Computed values

According to PBEsol, a (111)-cut slab of Y2Ni6B (slab thickness of about 9 Å, surface indexed in the ordered cell) has a density of states within about 0.2 eV of the Fermi energy of 0.525 states/eV per atom.